Calculations on ScN (P63mc) (on the lattice of GaN) with DFT-PBE yield a mean distance to the nearest neighbour of 1.963 Å and a mean distance from the Sc site to its 4 nearest neighbours of 1.971 Å.
With DFT-PBE, we obtain for monoclinic Ga$_{2}$B$_{3}$N$_{3}$As$_{2}$ (Cm) (lattice fixed to that of Ga$_{2}$B$_{3}$N$_{3}$P$_{2}$) a mean distance to the nearest neighbour of 1.720 Å and a mean distance from the As site to its first shell of neighbours of 2.007 Å.
Calculations on monoclinic W$_{2}$Mo$_{2}$S$_{3}$Te$_{5}$ (Pm) (-3.6% biaxial strain in (001), no Poisson relaxation) with rev-vdW-DF2 yield a mean distance to the nearest neighbour of 2.580 Å, a shortest distance from Te to its first shell of neighbours of 2.686 Å and a longest distance from Te to its first shell of neighbours of 2.726 Å.
With DFT-PBE, we obtain for a sheet of SnGeS4 (on the lattice of SnGeSe4) a mean distance to the nearest neighbour of 2.524 Å, a height between the outermost atoms of 2.783 Å and a mean distance from the S site to its 3 nearest neighbours of 2.571 Å.